Simulation summary

Compound	System	Method	Remark	Result
5-atom Ir cluster on the Cu(100) surface	lowest-energy isomer identified, without surface reaction	DFT-PBEsol	the same calculation in r2SCAN+rVV10 missed its lab check; a larger cell may hold a lower, longer shape; rests on an intact structure that is metastable against reacting with the surface	fragmentation energy, N → 3 + 2 atoms, both fragments adsorbed 1.68 eV
m-hafnium oxide	Hf-site Na, charge -2, spin 1/2, about C1 symmetry, nucleus: Na with 7 O at 2.20 to 2.45 Å, part of the defect, 2.36 Å from the atom with the most spin	PBEsol on HSE06 geometries	this charge is never the stable one; the isotropic part lacks core polarization	isotropic hyperfine constant A_iso of ²³Na 1.25 MHz; ²³Na dipolar hyperfine coupling T (A∥ = a_iso + 2T) 2.84 MHz